Calculated properties

N$_{8}$ReZr$_{7}$ (100) surface (Fm-3m, #225)
functional: DFT (PBEsol)
surface energy: 1.6 J m-2

FeMn$_{2}$NaO$_{6}$ (C2/m, #12)
functional: r²SCAN+U
heat of formation: -1.9 eV/atom

Mo$_{4}$S$_{7}$Se (P6$_{3}$mc, #186)
functional: HSE06 hybrid DFT
calculated energy band gap: 1.6 eV

O$_{7}$SiTiW (P2$_{1}$, #4)
functional: r2SCAN meta-GGA
bulk modulus K: 53 GPa

Ca$_{3}$Li$_{3}$Pd$_{2}$Rh (10-10) surface (P-62m, #189), same facet, different termination
functional: r²SCAN+rVV10
surface energy: 0.9 J m-2

Ni$_{13}$Pd$_{2}$ (012) surface (P-1, #2)
functional: r2SCAN meta-GGA
surface energy: 2.0 J m-2

Mn$_{3}$O$_{6}$Sc$_{2}$ (C2/m, #12)
functional: HSE06 hybrid DFT
V/N: 12 Å3/atom

Zr7TiNi8CAs7 (Pm)
functional: DFT (PBEsol)
total magnetic moment per atom: 0.0 μB/atom

LaSiZr$_{2}$ (P4$_{2}$/n, #86)
functional: r2SCAN meta-GGA
bulk modulus K: 79 GPa

CaSi2Se5 (Pbam)
functional: r2SCAN meta-GGA
calculated lowest direct bandgap: 2.15 eV

KWO3 (Pm-3m)
functional: r²SCAN+rVV10
heat of formation: -2.4 eV/atom

O$_{5}$Sc$_{2}$Sr$_{2}$ (C2/m, #12)
functional: HSE06 hybrid DFT
calculated energy band gap: 5.3 eV

ZrAgSb2 (Pmmn)
functional: r2SCAN meta-GGA
heat of formation: -0.4 eV/atom

C$_{2}$V$_{3}$ (R-3c, #167)
functional: r2SCAN meta-GGA
V/N: 10 Å3/atom

UB6O12 (R-3)
functional: r2SCAN meta-GGA
remark: with most of the surface rearranged
area fraction of the dominant facet family in the Wulff shape: 81 %
flatness of the Wulff construction: 9.8
elongation of the Wulff shape: 1

Be$_{4}$PPd$_{5}$ (P4/mmm, #123)
functional: r2SCAN meta-GGA
heat of formation: -0.5 eV/atom